DFT results

We ran PET-OMat-S (machine-learned potential) on FO₂Pd [C222₁] and found that its shear modulus (Hill average) is 21.89 GPa, its Young's modulus (Hill average) is 55.64 GPa, its Poisson's ratio (Hill average) is 0.271, its longitudinal speed of sound in a polycrystal is 3.623 km/s, its transverse speed of sound in a polycrystal is 2.031 km/s and its elastic Debye temperature is 291.4 K.
We ran HISS on Hf6N2O [P-31m] and found that its volume is 15.3 Å³ per atom.
When Pt₃S₂Se₂Te₂ [Cm] is calculated with DFT (PBEsol), the lattice constant a is 19.68 Å, the lattice constant b is 3.780 Å, the lattice constant c is 4.979 Å, the density is 9.530 g/cm³, the mean distance to the nearest neighbour is 2.487 Å and the β of the conventional cell is 91.36 °.
When Rb2MnCl5Br [I4mm] is calculated with MACE-MPA-0 (machine-learned potential), the bulk modulus is 12 GPa.